[PBEsol] Cd4HgTe5 (#160): electron band mass = 0.03 m0